Simulation summary

## CaGeHfO5 (C2/c), point defect N_O (site 1 of 3), substituted fraction x = 1/20
PBEsol results
energy of substitution: 5.7 eV

## AsNaTe2Zr2 (R-3m), point defect Ta_Zr, substituted fraction x = 1/8
r²SCAN+SOC results
energy of substitution: 2.3 eV

## Al8CoHf2 (P4/mmm), point defect Ti_Hf, substituted fraction x = 1/8
MACE-MPA-0 (machine-learned potential) results
energy of substitution: 0.0 eV

## Ca3Ga9Zn2 (C2/m), point defect Hg_Ga (12-fold site), substituted fraction x = 1/18
optB88-vdW results
remark: doubtful: it includes the strain energy of another functional's geometry
energy of substitution: 0.1 eV

## Ni6Zn2C (Fm-3m), Ag substituting for Zn, 1 in 8
SevenNet-0 (machine-learned potential) results
energy of substitution: 1.2 eV

## mitrofanovite Pt3Te4 (R-3m), Li substituting for Pt (next to 3 Pt and 3 Te), 1 in 12
r2SCAN results
energy of substitution: 0.7 eV

## La2MgSi3Zn4 (C222), point defect Al_Zn (site 1 of 3), substituted fraction x = 1/12
AM05 results
remark: doubtful: it includes the strain energy of another functional's geometry
energy of substitution: 0.3 eV

## titanium sesquisulfide (R-3), point defect Sb_S, substituted fraction x = 1/18
r²SCAN+SOC results
remark: doubtful: it includes the strain energy of another functional's geometry
energy of substitution: 2.7 eV

## LuO6ScY2 (P-6m2), point defect Cl_O (next to 3 Lu), substituted fraction x = 1/18
WC results
remark: doubtful: it includes the strain energy of another functional's geometry
energy of substitution: 5.7 eV

## tetragonal platinum monosulfide, point defect N_S, biaxial ε∥ = +1.5% on (001), doping level 1/16
MACE-MPA-0 (machine-learned potential) results
energy of substitution: 3.1 eV

## BaSrBiSbO6 (R3), Rb substituting for Ba, 1 in 4
r2SCAN results
energy of substitution: 3.9 eV

## FeGaIrTi (F-43m), point defect Ru_Ir, substituted fraction x = 1/8
PET-OMat-S (machine-learned potential) results
energy of substitution: 0.5 eV

## Ag2Ga2STe3 (C2), As substituting for Te (site 1 of 2), 1 in 12
r²SCAN+D4 results
remark: doubtful: it includes the strain energy of another functional's geometry
energy of substitution: 1.0 eV

## HgZn3O4 (Pmn21), Au substituting for Hg, 1 in 4
r2SCAN results
energy of substitution: 2.0 eV

## AsCu3S4 (P-43m), point defect Au_As, substituted fraction x = 1/4
r²SCAN+SOC results
energy of substitution: 0.7 eV

## Ba6NiCu (P-31c), Co substituting for Ni, 1 in 4
PBEsol results
energy of substitution: 0.8 eV

## CdTe2Zn (R3m), point defect Sb_Zn, substituted fraction x = 1/7
r2SCAN results
energy of substitution: 2.5 eV

## MgTe4Y2 (I41/amd), point defect Bi_Te, substituted fraction x = 1/16
vdW-DF-C09 results
remark: doubtful: it includes the strain energy of another functional's geometry
energy of substitution: 2.3 eV

## AuAg2 (Fddd), Zn substituting for Ag (next to 8 Ag and 4 Au), 1 in 16
r2SCAN results
energy of substitution: -0.2 eV

## tungsten monoboride (C2/c), point defect Ir_W, substituted fraction x = 1/14
SevenNet-l3i5 (machine-learned potential) results
energy of substitution: 0.9 eV

## InLa2Pd4Si3 (P-4m2), point defect Pt_Pd (site 3 of 3), substituted fraction x = 1/16
PET-OMat-S (machine-learned potential) results
energy of substitution: -0.5 eV

## AgF6Na (R-3), point defect K_Na, substituted fraction x = 1/4
HSE06 results
remark: doubtful: it includes the strain energy of another functional's geometry
energy of substitution: -0.3 eV

## Al3AsSb2 (Pm), Zn substituting for Al (site 4 of 6), 1 in 12
LDA results
remark: doubtful: it includes the strain energy of another functional's geometry
energy of substitution: 0.8 eV

## Br6GeRbSc (P312), point defect Ti_Sc, substituted fraction x = 1/6
r²SCAN+D3(BJ) results
remark: doubtful: it includes the strain energy of another functional's geometry
energy of substitution: 2.3 eV